DFT results

At the HSE06 ΔSCF on r2SCAN+rVV10 geometries level, a surface Zn atom (bonded to 4 O; 1.3 Å below the adsorbate-free surface's top heavy atom; one of 4 alike) beside intact adsorbed HfCp(NMe2)3 on ZnO(0001) (wurtzite, hydroxylated, 5.6 bridging OH/nm²) (coverage 0.92 per nm²) (remark: its lab check passed, but had no case like this; the slab has an unscreened polarization field; partly dissociated, with a bond stretched by over 18%; the slab's own field lowers the top's lines by roughly 0.2 eV against the substrate's; its calibration, in a metal, may not carry over; a bond of the surface opens; less sure, as electrons probably drifted into a level that the hole pulls down) shows a core-level Zn 2p3/2 binding energy (from the vacuum level of the adsorbate-free surface, calibrated to one measured line) of 1024.68 eV.